Computed values

formula & system & functional & remark & result \\
\hline
heavily doped CdTe (F-43m) with 3.12% substitution of Te by Sb ([Sb] = 4.5×10²⁰ cm⁻³) & regular array of uncharged dopant atoms, r2SCAN+rVV10-optimized cell of the undoped host, spin-orbit effects omitted & TASK on r2SCAN geometries & not checked against measurements & band-unfolding weight on the Fermi surface 63 %; Sb character of the band at the Fermi surface 20 %; projected weight of the undoped band on the atom to be replaced, at the Fermi surface 2.6 % \\
bulk InAs (F-43m) in which Sn substitutes for 6.25% of the As (N_Sn = 1.1×10²¹ cm⁻³) & regular array of uncharged dopant atoms, r2SCAN+rVV10-optimized cell of the undoped host, spin-orbit effects omitted & HSE06 on r2SCAN geometries & not checked against measurements & band-unfolding weight on the Fermi surface 60 %; Sn character of the band at the Fermi surface 18 %; projected weight of the undoped band on the atom to be replaced, at the Fermi surface 4.5 % \\